DFT results

MoS2, Mo recoil, 2H polytype, bonded to 6 S, 150-atom supercell at 0 K, r2SCAN+rVV10 lattice, recoil along [-1 0.52 0.48 0.11], 36° off a bond direction, passing 0.9 Å from the Mo atom 3.0 Å ahead, single trajectory at 32.6 eV recoil | r²SCAN molecular dynamics | PKA displacement at t = 6.96 fs: 0.55 Å | PKA displacement at t = 9.97 fs: 0.77 Å | PKA displacement at t = 14.95 fs: 1.10 Å | PKA displacement at t = 20.73 fs: 1.43 Å | PKA displacement at t = 31.53 fs: 1.87 Å | PKA displacement at t = 46.99 fs: 2.20 Å